At the DFT-r2SCAN level, P at the Ir/α-Al2O3 coincidence phase boundary, (111) plane of Ir against the Al-terminated (0001) plane of α-Al2O3 (most stable interstitial site, one solute atom per 0.77 nm², matched at 3:1 surface cells, rotated by 30°, Al2O3 strained by -1.1% and -1.1%) (remark: not checked against measurements; an idealized interface, with no sites tried inside the Al2O3; the cell's two interfaces act on each other across the thin layer) shows a segregation energy from substitutional solution in bulk iridium (negative when the solute is bound) of -1.15 eV.